Simulation summary

NbSn4S8Se2 (P3m1) | OFR2 (remark: doubtful: it includes the strain energy of another functional's geometry) | E_form: -0.58 eV/atom
NaCuSe (P63/mmc) | SevenNet-l3i5 (machine-learned potential) | E_form: -0.62 eV/atom
NiCo3B2 (Fmm2) | RPA@PBEsol (remark: doubtful: it includes the strain energy of another functional's geometry) | E_form: -0.14 eV/atom
Mo2NiCo (P4/mmm) | r²SCAN (remark: doubtful) | E_form: 0.11 eV/atom
Ge7Si2C (R3m) | GGA-PBEsol | E_form: 0.28 eV/atom
Zr6FeCd5 (Immm) | r²SCAN (remark: doubtful: it includes the strain energy of another functional's geometry) | E_form: -0.06 eV/atom
PbLa3Te4 (Cmmm) | PET-MAD-S 1.6 (machine-learned potential) | E_form: -1.45 eV/atom
Li6PO5F (F-43m) | r²SCAN | E_form: -2.48 eV/atom
RuMo2SiN2 (P4mm) | vdW-DF-cx (remark: doubtful: it includes the strain energy of another functional's geometry) | E_form: -0.45 eV/atom
Mg2HgZn2Te5 (R3m) | MACE-MPA-0 (machine-learned potential) | E_form: -0.58 eV/atom
Ti2Cl3Br3 (Amm2) | rSCAN (remark: doubtful: it includes the strain energy of another functional's geometry) | E_form: -1.72 eV/atom
TlLaIn2Cl6 (R3) | AM05 | E_form: -1.50 eV/atom
CoPtSi2 (P21) | r²SCAN | E_form: -0.35 eV/atom
RuPt2PdSi4 (Pm) | LDA | E_form: -0.70 eV/atom
MoNiCuAl (P4mm) | vdW-DF-cx (remark: doubtful: it includes the strain energy of another functional's geometry) | E_form: -0.17 eV/atom
Sc2PdAu (P4/mmm) | LDA (remark: doubtful: it includes the strain energy of another functional's geometry) | E_form: -0.85 eV/atom